DFT results

* Al2Mo3W2 (R-3m): DFT (r2SCAN) density of states within about 0.4 eV of the Fermi energy 0.753 states/eV per atom, mixing energy relative to Al2W5 and Al2Mo5 in the R-3m structure -37.69 meV atom⁻¹
* WFe4Zn (F-43m, no. 216), gold dopant on an iron site (Au_Fe), sublattice concentration 1/16: DFT (PBEsol) density of states within about 0.4 eV of the Fermi energy 0.943 states/eV per atom, spin polarization around the Fermi energy -9.27 %, net spin magnetic moment per cell 19.38 Bohr magnetons, largest atomic spin magnetic moment 1.544 Bohr magnetons
* SiO2 (Pnnm, no. 58), gallium dopant on a silicon site (Ga_Si), sublattice concentration 1/16: PBE0 calculated largest E_g near the Fermi energy 5.004 eV, calculated HOMO-LUMO gap 2.832 eV, net spin magnetic moment per cell 1 Bohr magnetons, largest atomic spin magnetic moment 0.429 Bohr magnetons; vs measured: undoped SiO2 (phase not stated): band gap 9.0 eV (indirect)
* NbW3S6Te2 (Cm), neutral S vacancy (site 3 of 6), 24-atom cell, from the pure elements: DFT-LDA (remark: doubtful: it includes the strain energy of another functional's geometry) E_f 3.60 eV
* HfTiPd4Al2 (P-6m2, no. 187): DFT (PBEsol) volume per atom 16.0 Å³/atom
* Be2Mg4TeSe2S3 (Cm): PET-OMAD-S (machine-learned potential) volume per atom 22.1 Å³/atom
* ScAl5N6 (P3m1, no. 156), neutral nitrogen interstitial (N_i), simulation box of 48 atoms: r²SCAN+D3(BJ) calculated largest E_g near the Fermi energy 1.890 eV, calculated HOMO-LUMO gap 0.363 eV
* CaVGe3 (P63/mmc, no. 194): DFT-LDA density of states within about 0.2 eV of the Fermi energy 0.388 states/eV per atom
* ZrTi2Pt4Si4 (Imm2, no. 44): DFT (PBEsol) polycrystalline longitudinal sound velocity 5.438 km s⁻¹, polycrystalline shear wave velocity 2.829 km s⁻¹, Debye temperature derived from elastic moduli 378.9 K
* LaZnAl (110) (Pnma, no. 62), 7.9 Å thin film: hybrid DFT (HSE06) (remark: doubtful: it includes the strain energy of another functional's geometry) E_surf 1.34 J m-2
* RbCrVCl6 (P312, no. 149): PBEsol+DMFT maximum long-time d-shell magnetic moment in the paramagnetic phase 3.005 Bohr magnetons, largest instantaneous d-electron local moment 3.125 Bohr magnetons
* Zr8MoWGe6 (I-42m, no. 121): r²SCAN+rVV10 formation energy per atom -0.77 eV atom⁻¹
* AlPSe3 (R3), sheet, 1 layer: rVV10 (remark: doubtful) ionization energy 4.87 eV
* ScTi5Co6 (Immm, no. 71), neutral titanium vacancy defect (Vac_Ti) (site 1 of 3), simulation box of 24 atoms: DFT (r2SCAN) density of states within about 0.4 eV of the Fermi energy 0.442 states/eV per atom, spin polarization around the Fermi energy 53.68 %, net spin magnetic moment per cell 6.819 Bohr magnetons, largest atomic spin magnetic moment 1.314 Bohr magnetons
* Ta2Se (P4/nmm, no. 129), germanium dopant on a tantalum site (Ge_Ta) (13-fold site), sublattice concentration 1/16: r²SCAN+D3(BJ) density of states within about 0.4 eV of the Fermi energy 0.459 states/eV per atom
* Ba2Lu2O5 (Ima2, no. 46), nitrogen dopant on an oxygen site (N_O) (site 1 of 3), sublattice concentration 1/20: WC net spin magnetic moment per cell 0.989 Bohr magnetons, largest atomic spin magnetic moment 0.721 Bohr magnetons
* K2N2O5 (P1), F substituting for O (site 2 of 5), 1 in 20: DFT (r2SCAN) energy of substitution -0.69 eV
* Fe3C-type Pt3Si, gallium dopant on a silicon site (Ga_Si), sublattice concentration 1/8: DFT (r2SCAN) energy of substitution 0.36 eV
* MgLa2N2 (100) (I4/mmm, no. 139), 9.3 Å thin film: HISS+SOC (remark: doubtful: it includes the strain energy of another functional's geometry) E_surf 1.21 J m-2
* ZrTiSe4 (P2/m, no. 10), arsenic dopant on a selenium site (As_Se) (next to 1 Ti and 2 Zr), sublattice concentration 1/16: rVV10 energy of substitution 1.62 eV
* La2PdGe2 (C2/m, no. 12), neutral palladium-on-lanthanum antisite defect (Pd_La) (8-fold site), relative to the pure elements, supercell of 30 atoms: DFT (PBEsol) E_f 1.72 eV
* CaHgBr2 (R-3m), (11-20) surface, 6.2 Å film: DFT (PBEsol) mean nearest-neighbour (NN) spacing 2.912 angstrom, vertical distance between the film's topmost and bottommost nuclei 4.284 angstrom, closest atom–atom distance 2.720 angstrom
* C49 TiSi2, molybdenum dopant on a silicon site (Mo_Si) (12-fold site), 5% Mo-doped: DFT (r2SCAN) unit-cell parameter a 3.544 angstrom, lattice parameter b 13.47 angstrom, c 3.608 angstrom, average of the 12 shortest interatomic distances from the doping site 2.753 angstrom, change in cell volume per atom 1.165 %
* KNa2VSe4, (100) slab, ~11 Å thick, indexed on the ordered crystal's axes, outermost Se replaced by S: DFT (PBEsol) ionization energy 5.54 eV
* NbTi2C3 (P-3m1, no. 164), neutral interstitial hydrogen (H_i), simulation box of 24 atoms: BLYP density of states within about 0.4 eV of the Fermi energy 0.283 states/eV per atom
* Y8Co3IrPd2 (Pm, no. 6): DFT (r2SCAN) density of states within about 0.4 eV of the Fermi energy 0.541 states/eV per atom, mixing energy relative to Y4Ir2Pd and Y4Co2Pd in the R-3m structure 1.962 meV atom⁻¹
* SbAt3 (R-3), sheet, 3 layers: rVV10 cleavage energy E_cl 0.34 J m-2
* Pb2SnS3, (100) slab, approx. thickness: 8 Å, orientation: {110} (parent cubic basis), substitution: Hg for outermost Pb: hybrid DFT (HSE06) calculated bandgap 0.88 eV
* Nb3Cr (C2/m): DFT (PBEsol) bulk modulus B 196 GPa
* WMoTeS2Se, ultrathin sheet: DFT (r2SCAN) ΔE_mix vs. isostructural 2D WMoS3Se and 2D WMoTe3Se 32.99 meV atom⁻¹
* In5CP2N2 (C2/m, no. 12): PET-OMAD-S (machine-learned potential) volume per atom 16.0 Å³/atom
* TiRh4Zn2Ga (P4/mmm, no. 123): HISS density of states within about 0.4 eV of the Fermi energy 0.178 states/eV per atom